Computed values

* Si5CGe4 in No. 44, bismuth replacing germanium (site 1 of 2), 12.5% Bi doping: PBE computed occupied-unoccupied gap 0.000 eV
* TiSSe, chlorine replacing sulfur in a sheet, 1 out of 12: PBE computed occupied-unoccupied gap 0.000 eV
* zinc-blende InAs in No. 216, neutral interstitial fluorine, simulation box of 32 atoms: PBE computed occupied-unoccupied gap 0.000 eV
* ordered Sn0.2Si0.3Ge0.5 in No. 8, gallium replacing silicon (site 3 of 3), 1 out of 9: PW91 computed occupied-unoccupied gap 0.000 eV
* ordered Ge1.5Si1.5N4 in No. 146, indium replacing germanium, 1 out of 6: PBE computed occupied-unoccupied gap 0.000 eV
* Mg2ZnO3 in No. 12, gold replacing magnesium (site 1 of 2), 1 out of 12: PBE0@PBE computed occupied-unoccupied gap 2.520 eV, net spin magnetisation per cell 1 Bohr magnetons, largest atomic spin magnetic moment 0.472 Bohr magnetons
* Hf4SSe6Te in No. 6, bromine replacing selenium (site 4 of 6), 1 out of 12: optB88-vdW computed occupied-unoccupied gap 0.000 eV
* Sb2SeTe2 in P1, Br substituting for Te (site 2 of 4), 1 in 12: r2SCAN computed occupied-unoccupied gap 0.000 eV
* SnGe7 in Cm, As substituting for Ge (site 7 of 7), 1 in 28: PBE computed occupied-unoccupied gap 0.000 eV
* tellurantimony (Sb2Te3), biaxially strained by +2% in the (0001) plane: HSE06@PBE (remark: doubtful: the step to a band edge, which was taken from another method's bands, may not hold here) computed occupied-unoccupied gap 0.000 eV
* YSc5N6 in No. 10: LDA computed occupied-unoccupied gap 0.000 eV
* GaSb in No. 160, zinc replacing gallium, -1.5% (111) epitaxial strain, dopant fraction 1/16: LDA computed occupied-unoccupied gap 0.000 eV
* TiSnS3Se in P3m1, Sb substituting for Sn, 1 in 4: PBE+D3(BJ) computed occupied-unoccupied gap 0.000 eV
* In2AlAs3 in No. 119: PBE+D3(BJ) computed occupied-unoccupied gap 0.101 eV
* Cd2AsCl in P3m1, Cu substituting for Cd (3-fold site), under -1.2% of biaxial strain in the (0001) plane (on the ordered crystal's own axes), 25% Cu: PBE computed occupied-unoccupied gap 0.000 eV
* Ge2BiSb3Te8 in Pm: LAK computed occupied-unoccupied gap 0.137 eV
* ZnCd2Hg3S3Te3 in No. 8: HSE06 computed occupied-unoccupied gap 0.186 eV
* In2Ga6TeSe7 in P3m1, Sn substituting for Ga (site 2 of 6), 16.7% Sn: revPBE+D3(BJ) computed occupied-unoccupied gap 0.000 eV
* GaIn6P7 in No. 160, germanium replacing indium (site 2 of 6), 16.7% Ge doping: r2SCAN computed occupied-unoccupied gap 0.000 eV
* Cd2SiGeAs4 in No. 82, neutral missing germanium atom, simulation box of 32 atoms: PBEsol computed occupied-unoccupied gap 0.000 eV
* HgS in No. 154, bismuth replacing sulfur, 1 out of 12: HSE06@PBE computed occupied-unoccupied gap 0.816 eV, net spin magnetisation per cell 1 Bohr magnetons, largest atomic spin magnetic moment 0.241 Bohr magnetons
* ordered Ge0.75Si0.25 in No. 156, neutral missing germanium atom (site 2 of 9), simulation box of 48 atoms: PBEsol computed occupied-unoccupied gap 0.000 eV
* ordered Hf0.75Zr0.25S2 in No. 164, tantalum replacing hafnium (site 1 of 2), 1 out of 9: HSE06 computed occupied-unoccupied gap 0.000 eV
* SnPbSSe in No. 160: LDA (remark: doubtful: the k-points may have missed a band edge, or a crossing of bands) computed occupied-unoccupied gap 0.087 eV
* SnSi3 in P-3m1, neutral Si-on-Sn antisite, 32-atom cell: PBEsol computed occupied-unoccupied gap 0.043 eV
* ordered GaSe0.5S0.5 in No. 186, chlorine replacing sulfur, -1.5% equibiaxial strain parallel to (0001), Cl doping level 25%: optB88-vdW computed occupied-unoccupied gap 0.000 eV
* NaMnAs in P4/nmm, neutral As vacancy, 24-atom cell: PBE computed occupied-unoccupied gap 0.000 eV
* ZrTe5, neutral missing tellurium atom (next to 1 Te and 2 Zr) in a sheet, simulation box of 36 atoms: PBE (remark: doubtful: the k-points may have missed a band edge, or a crossing of bands) computed occupied-unoccupied gap 0.139 eV
* ordered RuGe0.75Si0.25 in No. 146: LDA computed occupied-unoccupied gap 0.125 eV
* Ba2SrHf3O9 in No. 65, nitrogen replacing oxygen (site 4 of 4), 1 out of 18: HSEsol computed occupied-unoccupied gap 2.263 eV, net spin magnetisation per cell 1 Bohr magnetons, largest atomic spin magnetic moment 0.659 Bohr magnetons
* ordered PbS0.25Se0.75 in No. 166, arsenic replacing selenium (site 1 of 2), 1 out of 12: LDA computed occupied-unoccupied gap 0.000 eV
* SbFeO3 in No. 161, zinc replacing antimony, 1 out of 6: WC computed occupied-unoccupied gap 0.000 eV